First-principles data

Y solute at the Σ9(221)[1-10] STGB in bcc Mo (solute concentration at the boundary of 1 atom/0.89 nm²) was studied in r²SCAN (remark: not checked against measurements), where its free-surface segregation energy from a substitutional site in bulk Mo (negative if bound) (solute left where the cleavage finds it) equals -2.99 eV. argon segregated at the Mo(110)∥TiN(001) coincidence interface (Γ = 1/0.84 atoms/nm², 12:10 interface supercell, twisted by 26.2°, TiN lattice strained -1.9% and -4.1%) was studied in r²SCAN (remark: not checked against measurements; an idealized interface, with no sites tried inside the TiN; the fracture surfaces are metastable), where its free-surface segregation energy from a substitutional site in bulk Mo (negative if bound) (solute on the Mo fracture surface) equals -8.66 eV.